tetragonal Na2Au (space group No. 140), at the r2SCAN equilibrium geometry | HSE06 | ⟨vF⟩ 12.0 ×10⁵ m/s
orthorhombic La2Zn5Pb (space group No. 63), at the r2SCAN equilibrium geometry, lattice constants ordered a < c < b | LAK | ⟨vF⟩ 4.33 ×10⁵ m/s
orthorhombic ZrIr (space group No. 63), at the r2SCAN equilibrium geometry, lattice constants ordered a < c < b | PBEsol | ⟨vF⟩ 6.00 ×10⁵ m/s
Chevrel-phase YMo6Se8, at the r2SCAN equilibrium geometry | r2SCAN | ⟨vF⟩ 1.59 ×10⁵ m/s
monoclinic OsSi2 (space group No. 12), r2SCAN-relaxed structure, b < c < a | LAK (remark: its Fermi surface is small, so slight doping could change this greatly; it has a gap, or nearly one, in some functional, so may be no metal) | ⟨vF⟩ 2.31 ×10⁵ m/s
LiIrAl2 (space group Fm-3m), r2SCAN structure | r²SCAN+SOC | ⟨vF⟩ 8.46 ×10⁵ m/s
orthorhombic Ti3B4 (space group No. 71), structure optimized with r2SCAN, axes chosen so that c > b > a | LAK | ⟨vF⟩ 4.96 ×10⁵ m/s
tetragonal BaRh2P2 (space group No. 139), at the r2SCAN equilibrium geometry | r²SCAN+SOC | ⟨vF⟩ 4.84 ×10⁵ m/s